- amorphous InGaZnO4 cooled from the melt at 270 K/ps, Ga atom (neighbours O at 1.83, 1.87, 1.89 and 1.91 Å; nearest metal In at 2.79 Å; 3.52 Å from the defect) at interstitial H (charge +1; as a hydroxyl; nearest metals In at 2.7 Å, Zn at 2.8 Å, In at 2.8 Å, In at 3.1 Å and In at 3.1 Å): HSE06 ΔSCF on r²SCAN geometries (remark: not checked against measurements; a learned potential made the glass; includes a lasting rearrangement of the glass; without the cell's charged background, about 0.2 eV higher per unit of positive charge) core-level Ga 2p binding-energy shift (relative to its element's mean in the defect-free film) 0.65 eV